Computed values

| compound | symmetry | method | result |
|---|---|---|---|
| AgCsBr2 | Cmcm, No. 63 | r2SCAN+rVV10 | crystal density 5.03 g/cm3; energy relative to competing phases -6 meV atom⁻¹; cohesive energy (E_coh) 2.98 eV atom⁻¹ |
| NH4InBr2 | P-4m2 | hybrid DFT (HSE06) | computed lowest direct bandgap 2.24 eV |
| SnPd3Ni3Te2 | I4mm, No. 107 | DFT (r2SCAN) | volume 17.3 Å3/atom |
| YGeSbO6 | P312 | a calculation of effective masses (r2SCAN on HSE06's structure, without spin-orbit coupling) | mean hole effective mass mh* 4.62 m₀; electron density-of-states effective mass 0.43 m₀; effective electron mass mn* in the direction of lowest mass 0.41 m₀; maximum directional electron effective mass 0.51 m₀; interband spacing to the next-higher band at the electron band edge 2.76 eV; DOS effective mass md* for holes 14.20 m₀ |